First-principles data

When an O atom (bonded to 4 In; 3.94 Å from the defect) at interstitial H (charge +1; as a hydroxyl; nearest metals In at 2.6 Å, In at 2.6 Å, In at 2.9 Å, In at 3.0 Å and In at 3.2 Å) in amorphous In2O3 is calculated with HSE06 on r2SCAN geometries (remark: such values missed their lab check; a learned potential made the glass), the ¹⁷O QCC (C_Q) is 1.20 MHz.
We ran LC-ωPBE-D3(BJ)/SMD//B3LYP-D4 on the aqueous cleavage of the Si-Si bond of SiH2-SiH2 in the ring SiH2(SiH2)4 (a cluster model of amorphous silicon) by F⁻ (3 further explicit waters, etchant at 1 mol/L, associative path) (remark: this method missed its lab check; the change with temperature is unreliable) and found that its log10 k (Eyring, per bond, k in s⁻¹, 80 °C, 1 M etchant) is -3.5.
When Pca2₁ HfO2 with 9.38% Ca on cation sites, compensated by vacancies on 4.69% of O sites (stress-free, one quasi-random Hf29Ca3O61 cell) is calculated with r2SCAN+rVV10 (remark: the polar phase is strongly distorted; a more distorted form of the stress-free polar phase is lower), the mean net Bader charge of Ca is 1.59 e, the mean net Bader charge of Hf is 2.72 e and the mean net Bader charge of O is -1.37 e.
When Al0.67Sc0.33N (wurtzite, bulk) (ordered alloy with zigzag chains of the rarer cation, at -2% biaxial strain in its (0001) plane) is calculated with HSE06 on r2SCAN+rVV10 geometries (remark: not checked against measurements), the calculated E_gap is 4.5 eV.
When an ordered monolayer of the thiol C12H26S (R-SH → RS* + ½ H2, R = dodecyl) on adsorbate-free Ru(0001) surface (4.54 molecules per nm², 2 per cell) is calculated with optB88-vdW on rev-vdW-DF2 geometries (remark: this kind of calculation missed its lab check; such changes were mostly too negative; noisy by about 0.05 eV), the work function change upon coating is -1.98 eV.
We ran ωB97M-V//ωB97X-D3(BJ) on the gas-phase dissociation SnCl3(dmae)⁺ (rearranged) → SnCl3⁺ + dmae (dmae: 2-dimethylaminoethoxo) (remark: not checked against measurements) and found that its D(0 K) is 4.14 eV.
We ran r2SCAN+rVV10 on a bilayer of WSSe (S-W-Se from the bottom) on MoSSe (S-Mo-Se from the bottom) with its upper layer shifted 5/12 of the cell's long diagonal from AbA AcA stacking (sites lettered from the bottom, anions in capitals, strained to a common lattice, AbA BaB is at 1/3) (remark: not checked against measurements) and found that its stacking energy relative to AbA BaB is 9.69 meV per unit cell, its vertical distance between the nearest atomic planes of adjacent layers is 3.261 angstrom and its dipole potential step (upper vacuum relative to lower vacuum) is 1416.4 mV.
We ran LDA on r2SCAN+rVV10 geometries on a ferroelectric o-phase (Pca21) Hf0.5Zr0.5O2 (001) layer between two grounded Mo (110) contacts (8 cation planes thick, ordered alloy, bcc Mo strained to fit the film, abrupt single-domain model, polarization counted from cubic fluorite, with 1/2 O added and 1/2 H added for each outermost cation at its top interface, polarized toward the top interface) (remark: not checked against measurements; includes any change in the interface's reconstruction) and found that its energy change from the stoichiometric interface (relative to O2 and H2 at 0 K, uncorrected) is -5.12 eV per OH added.
When Cd_Si in Si (charge -1, spin 1/2, about Cs symmetry, nucleus: Si with 4 Si at 2.36 Å, 5.84 Å from the atom with the most spin, mean of 2 alike) is calculated with DD-PBE0 on HSE06 geometries (remark: sensitive to the k-mesh), the Voronoi atomic spin population ρ is 0.014 electrons.
When interstitial F in amorphous InGaZnO4 of low density (4.75 g/cm³) (at a site where it rests at charge -1 as a fluoride ion, with F bonded to Zn at 1.96 Å, Zn at 2.15 Å, Zn at 2.27 Å, Fermi level at the conduction band minimum, against ½F2) is calculated with HISS (remark: a learned potential made the glass; not checked against measurements; one site in one model), the charged-state formation energy (q = -1) is -4.09 eV.
When the ligand transfer O* + MoF6 → O-MoF5* + F*, which hands F to a top Mo atom (originally bonded to 6 O) on pristine α-MoO3(010) (1.29 nm² cell) is calculated with transition-state theory on HSE06-D3(BJ)//r2SCAN+rVV10 (remark: not checked against measurements; a higher saddle may lie on the way; a lower path may exist; the slab may be too thin), the log10(rate/s⁻¹) per free site, from the gas at 1 Torr and 150 °C is -9.7, the log10(rate/s⁻¹) per free site, from the gas at 1 Torr and 250 °C is -7.7, the log10(rate/s⁻¹) per free site, from the gas at 1 Torr and 350 °C is -6.3, the lg(k/s⁻¹) at 150 °C, reactant already adsorbed is -2.4, the lg(k/s⁻¹) at 250 °C, reactant already adsorbed is 0.2 and the lg(k/s⁻¹) at 350 °C, reactant already adsorbed is 2.0.
When the rutile phase of TiO2 ((001) film strained 50% of the way to the lattice of IrO2, space group P42/mnm) is calculated with DFT-PBEsol (remark: not checked against measurements), the lowest Γ-point optical phonon frequency (24-atom cell, no LO-TO splitting) is 38 1/cm and the highest long-wavelength optical phonon frequency (24-atom cell, no longitudinal-transverse splitting) is 818 1/cm.